La,Ti-codoped polar orthorhombic (Pca2_1) Hf0.5Zr0.5O2 with La on 12.5% and Ti on 6.25% of the cation sites and compensating vacancies on 3.12% of the O sites, stress-free, one quasi-random Hf13Zr13La4Ti2O62 cell, single domain, axis 1 the long one and 3 along the polarization as counted from fluorite | DFT-LDA (remark: not checked against measurements; the polar phase is strongly distorted) | piezoelectric constant e31: 1.09 C/m² | piezoelectric constant e32: 0.30 C/m² | piezoelectric constant e15: 0.35 C/m² | piezoelectric constant e24: 0.95 C/m²
wurtzite ZnO co-doped with Na (16.7% of cation sites) and Y (16.7% of cation sites), stress-free, one quasi-random Zn32Na8Y8O48 cell, single domain | r²SCAN+rVV10 (remark: not checked against measurements) | piezoelectric constant e31: -0.62 C/m² | piezoelectric constant e15: -0.48 C/m² | piezoelectric constant e31,f of a clamped film: -1.50 C/m²
Hf0.5Zr0.5O2:Ho (Pca2₁, 12.5% cation-site substitution, 3.12% of O sites vacant for charge balance), stress-free, one quasi-random Hf14Zr14Ho4O62 cell, single domain, axis 1 the long one and 3 along the polarization as counted from fluorite | DFT (PBEsol) (remark: not checked against measurements) | piezoelectric constant e31: 0.18 C/m² | piezoelectric constant e32: -1.02 C/m² | piezoelectric constant e15: 0.24 C/m² | piezoelectric constant e24: 0.78 C/m²
polar orthorhombic (Pca21) Hf0.5Zr0.5O2 with Al on 9.38% of the cation sites and V on 9.38% of the cation sites, stress-free, one quasi-random Hf13Zr13Al3V3O64 cell, single domain, axis 1 the long one and 3 along the polarization as counted from fluorite | DFT (PBEsol) (remark: not checked against measurements) | piezoelectric constant e31: -1.85 C/m² | piezoelectric constant e32: -1.20 C/m² | piezoelectric constant e15: -0.43 C/m² | piezoelectric constant e24: 0.60 C/m²